[r2SCAN on r2SCAN+rVV10 geometries] vacuum-separated Hf0.5Zr0.5O2 (101) slab containing 6 cation planes and constructed from the tetragonal structure (space group P42/nmc), indexed on a 3.6 × 3.6 × 5.2 Å cell, Hf and Zr in alternate planes, bare, doped with 1 Ce for Hf per 45 Å² cell, dopants in the outermost cation layer (remark: not checked against measurements): solution energy per cerium atom from fluorite CeO2, releasing monoclinic HfO2 = -0.829 eV per Ce, Δ(E_vac,near − E_vac,far) on doping (faces near to and far from the dopants) = -0.37 eV